1. tetragonal HfPd₂Bi [P4/mmm]: DFT-r2SCAN Pd–Pd nearest-neighbor distance 2.71 angstrom, minimum hafnium–palladium bond distance d_min 2.83 angstrom, minimum palladium–bismuth bond distance d_min 3.08 angstrom
2. monoclinic Fe₄Rh [C2/m]: DFT-r2SCAN reflection dip wavelength λ_dip 440 nm, reflectance R(λ_dip) 52 %